Simulation summary

r²SCAN (VASP, relaxed) run on C_Si defect at film site 3 of Si/a-Ti₀.₅₀Si₀.₅₀ interface sample 3 (coordination environment: 5 Ti, 2 Si) finished: segregation energy E_seg from the bulk = -1.60 eV, change in electron Schottky barrier height = 0.110 eV, dopant-induced volume change ΔV = -0.385 Å^3